1. HfTiO4 (P4/nbm), started as Pban: DFT-r2SCAN energy relative to the P4/nbm structure 0.000 meV/atom